DFT results

I41/amd CaCrO4(100) on Fd-3m Ge(111) by r2SCAN+rVV10 → work of separation 0.87 J/m^2, shortest nearest-neighbor distance across the interface 1.88 angstrom, interfacial dipole shift 0.53 eV
α-Pt2Si (112)/cubic CdTe (110) junction by r2SCAN+rVV10 → shortest nearest-neighbor distance across the interface 2.69 angstrom, interfacial dipole shift 0.93 eV
amorphous HfO2 with a CuHf metal gate by r2SCAN (remark: a learned potential made the glass) → vacuum work function of the electrode cleaved from the insulator 3.651 eV, unrelaxed W_sep 3.359 J/m^2
substitutional Sb impurity (Ge or Si site) at the Ge-on-Si(001) interface, 1.69×10¹⁴ per cm² by HSE06 → impurity energy at the interface relative to the Si interior 0.03 eV, impurity energy at the interface relative to the Ge interior -0.15 eV, impurity energy in bulk germanium relative to bulk silicon 0.18 eV
amorphous HfO2 with an Ag3Os metal gate by r2SCAN with HSE06 band edges (remark: a learned potential made the glass; doubtful) → hole Schottky barrier 3.82 eV
solid solution of silicon in rhodium at a temperature of 700 K by r2SCAN → grain-boundary segregation free energy ΔG_seg -0.777 eV, E_seg,min -0.989 eV, volume misfit of the solute atom -1.770 Å³
interface of ZnSSe (Se content 50%) with Ge, (110) orientation, at the in-plane lattice constant of GaAs0.8125P0.1875 by HSE06 + spin-orbit coupling (remark: this method failed a lab check: barrier for electrons) → ΔE_c (Ge relative to ZnS0.5Se0.5) -0.089 eV
fluorite-type NiSi2 (111)/hexagonal Nd2O3 (0001) junction by r2SCAN+rVV10 → shortest nearest-neighbor distance across the interface 1.78 angstrom, interfacial dipole shift 2.90 eV
Ni(111) on BaO(110) (rock salt structure) by r2SCAN+rVV10 → interfacial distance 1.45 angstrom
tetragonal MnIr (112) contact on post-perovskite CaPtO3 (110) by r2SCAN+rVV10 with HSE06 band edges (remark: this method failed a lab check: a barrier's change between two metals on one substrate) → electron Schottky barrier 2.13 eV, hole Schottky barrier 0.98 eV
F-43m BeSe(110) on Cmc21 Ca3Ti2O7(100) by r2SCAN+rVV10 → work of separation 1.00 J/m^2, shortest nearest-neighbor distance across the interface 1.55 angstrom, interfacial dipole shift 3.24 eV
interface of SiGe (Ge content 40.625%) with Si, (110) orientation, at the in-plane lattice constant of Si by HSE06 + spin-orbit coupling → ΔE_c (Si relative to Si0.59375Ge0.40625) -0.095 eV, ΔE_v (Si0.59375Ge0.40625 relative to Si) 0.445 eV, calculated band gap of Si0.59375Ge0.40625 0.772 eV, calculated band gap of Si 1.123 eV
cubic CdSe (100) deposited on cubic AlSb (100), coincidence cell 2 by r2SCAN+rVV10 with dielectric-dependent hybrid r2SCAN band edges → ΔE_v (CdSe relative to AlSb) -0.98 eV
orthorhombic Si2N2O (010)/hexagonal Co (10-11) junction by r2SCAN+rVV10 (remark: this method missed its lab check) → film electronic permittivity (out-of-plane) 3.27
CrB-type NiB (010)/cubic CdSe (110) junction by r2SCAN+rVV10 → shortest nearest-neighbor distance across the interface 2.40 angstrom, interfacial dipole shift 0.05 eV
interface of InAlP (In content 81.25%) with In0.875Ga0.125As0.6875P0.3125, (110) orientation, at the in-plane lattice constant of InP by HSE06 + spin-orbit coupling → ΔE_c (In0.875Ga0.125As0.6875P0.3125 relative to In0.8125Al0.1875P) -0.442 eV, ΔE_v (In0.8125Al0.1875P relative to In0.875Ga0.125As0.6875P0.3125) -0.479 eV, calculated band gap of In0.8125Al0.1875P 1.614 eV, calculated band gap of In0.875Ga0.125As0.6875P0.3125 0.693 eV